{"compound": "bare tungsten(110)", "system": "MoF6 adsorbed on a full inhibitor layer of butanal (bound by butanal → C4H7O* + ½ H2; 4.0 per nm²), less one molecule per cell,, 1.48 nm² periodic slab model", "method": "r2SCAN+rVV10", "closest approach of the molecule's F to any surface W atom [Å]": 1.98, "Δz of the precursor's Mo from the undisturbed layer's top heavy atom, positive above it [Å]": -1.4, "Bader charge of the adsorbate [e]": -1.48}